Simulation summary

Crystal	Space group	System	Functional	Remark	Result
m-HfO<sub>2</sub>(-111) fluorinated to 18.3 F per nm²	-	reaction Hf(hfac)2* + F* + Hhfac(g) → Hf(hfac)3* + HF(g) at a top Hf atom (originally bonded to 6 F; already out on the surface, 6.3 Å from its lattice site), in a rebuilt form of the surface, 1.31 nm² cell	HSE06-D3(BJ)//r2SCAN+rVV10	not checked against measurements; crowded by its periodic images; the surface has many rebuilt forms, and lower ones may exist; the surface is metastable, as it has a lower form	ΔE<sub>uptake</sub> of the ligand 0.69 eV
hydrogen-terminated germanium (111) with one Ge-H bond per top-layer atom	-	etch step (*Ge)SiHF2 → *GeH + SiF2(g) (SiF2 leaving), 1.25 nm² cell	transition-state theory on HSE06-D3(BJ)//r2SCAN+rVV10	r2SCAN+rVV10 missed its lab check on barriers	log₁₀[k(25 °C)/s⁻¹] for the barrier-crossing step -27.6; log₁₀[k(250 °C)/s⁻¹] for the barrier-crossing step -10.1; log₁₀[k(600 °C)/s⁻¹] for the barrier-crossing step -0.8
α-cristobalite SiO<sub>2</sub>(101) surface with 4.9 single silanol groups per nm²	-	band of the antisymmetric Mo-Cl stretch of Cl bonded to Mo (one mode per cell) at the reacting site before the step O-MoCl4* + SiH4 → O-MoHCl3* + SiH3Cl (earlier: MoCl5 binds at O-H and loses Cl as HCl), 1.6 nm² cell	rev-vdW-DF2	-	⟨d⟩ of the stretching bonds 2.254 Å
amorphous Si<sub>3</sub>N<sub>4</sub> with 4.3 F and 4.3 NH per nm², with adsorbed PH<sub>3</sub>	-	coverage 0.86 per nm², intact	r2SCAN+rVV10	one small patch, and a learned potential made the glass; the surface is metastable, as it has a lower form	minimum nonbonded P(ads)···H(surf) distance 2.68 Å; largest Δr(P–H) upon adsorption -0.003 Å
Ga<sub>2</sub>SSe<sub>2</sub> quintuple layer of α-In<sub>2</sub>Se<sub>3</sub> type (Se-Ga-Se-Ga-S from the top)	-	the polar form is the one with its fourfold metal below, in a form that is polar, but stacked as AbBaC, on its own relaxed lattice	r2SCAN+rVV10	not checked against measurements	ΔE relative to the polar phase 2.29 meV per 5-atom cell
polar orthorhombic (Pca21) Hf0.5Zr0.5O2 with Ga on 6.25% of the cation sites and P on 6.25% of the cation sites	-	stress-free, one quasi-random Hf14Zr14Ga2P2O64 cell	r2SCAN+rVV10	-	effective CN of Ga 4.6; mean bond length around Ga 1.931 Å; effective CN of Hf 6.4; mean bond length around Hf 2.117 Å; effective CN of Zr 6.4; mean bond length around Zr 2.133 Å
orthorhombic silicon carbodiimide nitride	No. 41	interstitial Co (Co<sub>i</sub>)	r2SCAN	this charge state isn't settled	cobalt Bader net charge at a total defect charge of -1 0.73 e
reaction MoCp2Cl2* → Mo(cyclo[CCHCHCHCH])CpCl2* + H* on Mo(110) precovered with 24.0 B per nm²	-	1.75 nm² cell	harmonic transition-state theory on rev-vdW-DF2	this method missed its lab check on clean surfaces' barriers; the barrier may be too high, as the path starts above the reactants' lowest state; the search may have missed a lower arrangement of the layer; may be too fast, as any rise to the separated fragments isn't counted; further bonds break past the saddle	lg(k<sub>fwd</sub>/s⁻¹) at 200 °C -1.4; lg(k<sub>fwd</sub>/s⁻¹) at 300 °C 1.1; lg(k<sub>fwd</sub>/s⁻¹) at 400 °C 2.9; log10 of the fraction of gas-phase collisions with the surface that lead to reaction at 300 °C -0.4
non-crystalline In-Zn oxide of metal composition In:Zn = 1:1	-	O atom (neighbours Zn at 2.04 Å (which has 5 O), In at 2.11 Å (6 O), In at 2.18 Å (3 O), In at 2.23 Å (6 O); 3.4 Å from the defect) at an O vacancy (charge 0; the missing O was bonded to 2 In and 2 Zn; nearest metals In at 1.4 Å, Zn at 1.7 Å, In at 2.6 Å, Zn at 2.7 Å and Zn at 3.0 Å)	HSE06 on r2SCAN geometries	such values missed their lab check; a learned potential made the glass; it may ionize in a larger cell	NQCC C_Q for ¹⁷O 2.19 MHz; quadrupole asymmetry parameter η 0.33
gaseous WFCl4	-	name: tetrachlorofluorotungsten	G0W0@ωB97X-D3(BJ)//ωB97X-D3(BJ)	not checked against measurements	ionization energy of occupied level 13, counted from the highest, degenerate levels grouped 16.9 eV; ionization energy of occupied level 14, counted from the highest, degenerate levels grouped 17.8 eV; ionization energy of occupied level 15, counted from the highest, degenerate levels grouped 24.9 eV; ionization energy of occupied level 16, counted from the highest, degenerate levels grouped 25.9 eV; ionization energy of occupied level 17, counted from the highest, degenerate levels grouped 37.3 eV
the aqueous equilibrium [Pd(C3H4N2)(H2O)3]²⁺ + C3H4N2 ⇌ [Pd(C3H4N2)2(H2O)2]²⁺ + H2O	-	ligand, in any protonation state: pyrazole	ωB97M-V/SMD//B3LYP-D4 with 12 explicit outer waters plus a DLPNO-CCSD(T) correction found without them	the same calculation in ωB97M-V/SMD missed its lab check; the method's mean absolute error on like measurements is 2.3 log units	log K for binding at 25 °C 10.1
Ag adatom on free-standing 1H-phase MoS<sub>2</sub> monolayer under 2% biaxial tension with a top-face and a bottom-face S vacancy placed as close as possible	-	-	rev-vdW-DF2 on r2SCAN+rVV10 geometries	the same calculation in r2SCAN+rVV10 missed its lab check	energy at the through-sheet saddle point with respect to an adatom on the defect-free sheet 1.20 eV
a-Ga<sub>2</sub>O<sub>3</sub>	-	O atom (bonded to 3 Ga; 2.58 Å from the defect) at an O vacancy (charge +2; the missing O was bonded to 3 Ga; nearest metals Ga at 1.6 Å, Ga at 2.1 Å, Ga at 2.2 Å, Ga at 3.1 Å and Ga at 3.3 Å)	r2SCAN	such values missed their lab check; a learned potential made the glass; includes a lasting rearrangement of the glass	NQCC C_Q for ¹⁷O 5.23 MHz; quadrupole asymmetry parameter η 0.21
elementary step CH<sub>2</sub>CH* → CH<sub>2</sub>* + CH* on the Al-terminated D0₂₃-ZrAl<sub>3</sub>(110) slab	-	-	RPBE//rev-vdW-DF2	-	energy barrier for the surface reaction from the adsorbed initial state 1.44 eV
cadmium(II) telluride	-	Cu substituting for Cd (CuCd), in its lowest form at each charge	HSE06	not checked against measurements	relaxation volume in charge state 0 -21.4 Å^3; minimum dE_f/dε over defect orientations for biaxial tensile strain in the (001) plane, charge state 0 -3 meV/%; maximum dE_f/dε over defect orientations for biaxial tensile strain in the (001) plane, charge state 0 57 meV/%; rate of change of the formation energy with uniaxial-stress tensile strain along [110], q = 0, lowest value over orientations -2 meV/%; strain derivative of the defect formation energy for uniaxial stress along [110] (tensile strain positive), charge state 0, maximum over defect orientations 28 meV/%
CH<sub>3</sub>CH<sub>2</sub>I* → C<sub>2</sub>H<sub>5</sub>* + I* on Ru(0001) precovered with 9.8 O/nm²	-	1.02 nm² cell	RPBE//rev-vdW-DF2	the layer rearranges into a higher form than its reference, and a lower one may exist; a structure isn't fully relaxed	reverse barrier height, E<sub>b</sub>,rev, from products at infinite separation on the surface 0.85 eV
H-decorated O vacancy near the SiO<sub>2</sub>/Si(001) interface in model 3	-	0.3 Å into the Si from interface 1	HSE06	one site in one model	net spin polarization N↑ − N↓ in charge state 0 1 Bohr magnetons; H–Si bond length, the shortest bond of the H atom, in charge state 0 1.489 Å; IAO partial charge on H (charge state 0) -0.11 e; maximum on-site spin moment from Hirshfeld partitioning, on Si, charge state 0 0.48 Bohr magnetons
a Si vacancy near the interface of pseudomorphic Ge on Si(001)	-	2.1 Å into the Si from interface 1, at a site bonded to 4 Si	TASK	one site in one model; the defect moves or rebonds away from this site; a nearby site is lower; the same calculation in HSE06 missed its lab check	(-1/-2) charge transition level above the Ge VBM 0.05 eV
commensurately strained Al<sub>0.25</sub>Ga<sub>0.75</sub>N on (0001) GaN	-	N atom (bonded to 1 Al at 1.87 Å and 3 Ga at 1.93 to 1.99 Å; 3.3 Å from the defect's centre; 1.1 Å into the Al0.25Ga0.75N from the interface at the Ga face (0001) of GaN) at an N vacancy (charge -1; 1.6 Å into the GaN from the interface at the Ga face (0001) of GaN) in a stack	PBEsol ΔSCF on HSE06 geometries	atoms' shifts narrowly missed their lab check; one small model of the interface; the alloy is an ordered stand-in	N 1s binding energy shift with respect to the same atom without the defect -0.68 eV; initial-state contribution to the N 1s core-level shift relative to the same atom without the defect -0.53 eV; final-state component of the N 1s CLS vs. the same atom in the defect-free cell -0.15 eV
isolated W adatom on Cu(100) whose top layer contains Pd at a fraction of 1/4	-	-	transition-state theory on RPBE with r2SCAN+rVV10's prefactor	not checked against measurements; functionals disagree on its spin; the added element's arrangement is assumed; the prefactor is assumed, and may be tenfold off	atomic exchange rate per path, adatom with surface atom, at 25 °C 2e+06 s⁻¹; atomic exchange rate per path, adatom with surface atom, at 100 °C 3.5e+07 s⁻¹; atomic exchange rate per path, adatom with surface atom, at 250 °C 9.2e+08 s⁻¹; atomic exchange rate per path, adatom with surface atom, at 400 °C 5.6e+09 s⁻¹
the aqueous cleavage of the Si-Sb bond of SiH2(OH)-SbH2 (a cluster model of antimony-doped silicon) by HF2⁻ with NH4⁺	-	3 further explicit waters, etchant at 1 mol/L, its parts already together, associative path	ωB97M-V/SMD//B3LYP-D4	this method missed its lab check; the change with temperature is unreliable	Gibbs free energy of activation ΔG‡ at 80 °C for the greatest climb from the reactants or any previously reached minimum 59.2 kJ mol⁻¹; common logarithm of the transition-state theory (TST) rate per bond per second with 1 molar pre-associated etchant at 80 °C 4.1
alpha-quartz germanium(IV) oxide	No. 152	F substituting for O adjacent to F substituting for O (FO–FO), charge +1, spin 1/2, about C1 symmetry, nucleus: F with 1 Ge at 1.79 Å, part of the defect, 2.18 Å from the atom with the most spin	HSE06	this charge is never the stable one	spin density integrated over the atom's Voronoi cell 0.103 electrons; l = 0 projected spin population in the atom's PAW sphere 0.008 electrons; atomic p spin population ρ<sub>p</sub> (PAW sphere) 0.066 electrons
cubic wolfram	No. 223	interstitial Ir (Ir<sub>i</sub>)	PBEsol on r2SCAN geometries	not checked against measurements	dissolution energy of Ir, referenced to bulk Ir 6.90 eV
gaseous CoCp(vtms)	-	name: (cyclopentadienyl)(vinyltrimethylsilane)cobalt	B2GP-PLYP-D3(BJ)//ωB97X-D3(BJ)	not checked against measurements; spin-contaminated; a ground state's spin is unsure	AIE 6.39 eV